Simulation summary

Within DFT-r2SCAN, C30H22N6 (P-1) is found to have an electronic band gap at the r2SCAN level without SOC of 0.99 eV. Within DFT-r2SCAN, tetragonal Sc5Co4Ag (P4/mmm) is found to have a max. atomic-sphere spin moment ms of 1.26 Bohr magnetons.